Calculated properties

## otherwise bare Si(001)-2×1 surface with rebonded SB-type steps, reaction CH3* + H* → CH4(g) (recombinative desorption) at the two atoms of the upper terrace's last dimer (Si-CH3 and Si-H), slab model with a 4.73 nm² lateral cell
RPBE//r2SCAN+rVV10 results
remark: r2SCAN+rVV10 missed its lab check on barriers; its electronic state is in doubt; the steps were kept buckled, though a level form with spins is lower in some methods
activation energy of the reverse reaction starting from the adsorbed products: 1.19 eV